compound	space group	case	functional	E_f(V_O) at the surface [eV]
magnesia	Fm-3m, no. 225	-	r²SCAN+U	6.80
CaV3O8	P2_1/m, no. 11	element: O	r²SCAN	2.93
ErMn2O5	Pbam, no. 55	element: O, face: (1 0 0)	r²SCAN+U	2.35
Tl2ZrO3	P21/m	element: O	r²SCAN+rVV10	4.57
α-MnMoO4	C2/m	element: O	r²SCAN+U	4.38
HfV3O9	P2_1/c, no. 14	element: O	r²SCAN+U	2.57
M-fergusonite lutetium niobate	-	-	r²SCAN	6.06
BaAlBO4	Cm, no. 8	-	r²SCAN	5.52
ZnV3O8	Iba2, no. 45	-	r²SCAN	4.11
TiSnO4	P-42_1m, no. 113	element: O	r²SCAN	2.51
Ba7Ca2Mn5O20	R-3m	-	r²SCAN+U	2.49
Lu2Mo3O12	Pbcn	-	r²SCAN	4.49